{"formula": "YSi₃", "sg": "I4/mmm, #139", "case": "interstitial selenium", "xc": "r2SCAN", "remark": "with the framework broken", "binding energy of an extra selenium atom to the host lattice [eV]": -0.82}